PBEsol+DMFT gives Fe-site Cr (site 3 of 6) in NiPd3Co2Fe6 in P4mm (16.7% Cr doping) a largest lasting magnetic moment of any d shell in the paramagnetic regime of 2.629 μ_B and an instantaneous d-shell moment (maximum over sites) of 2.820 μ_B.